Compound, Symmetry, System, Method, Remark, "Relaxation energy in charge state -1, from the equilibrium geometry of charge state -2 [eV]"
monoclinic HfO2, P21/c, "interstitial N, net spin 0 μB at charge -1 and 1 μB at charge -2", DD-r2SCAN, a lower electronic state was found; one charge is never the lowest (negative U); such values missed their lab check, 3.12